Compound & Symmetry & System & Method & Remark & Result \\
\hline
Cu & Fm3̄m & substitutional In-Pt pair (both on Cu sites), 108-site supercell, 2.66 Å apart, on lattice sites 2.53 Å apart, sharing 4 host neighbours & r²SCAN & this method missed its lab check on indium's pairs in Cu and Ag & E_b (positive if bound) 0.036 eV \\
Mo + Hf system (two neutral atoms in free space) & - & lowest electronic state found, relative to the separate atoms & scalar-relativistic CCSD(T) & not checked against measurements; lacks spin-orbit coupling, which matters here & interatomic potential at 1.2 Å 75.14 eV; interatomic potential at 1.3 Å 44.40 eV; interatomic potential at 1.4 Å 25.34 eV; interatomic potential at 1.5 Å 13.64 eV; interatomic potential at 1.6 Å 6.683 eV; interatomic potential at 2 Å -2.404 eV \\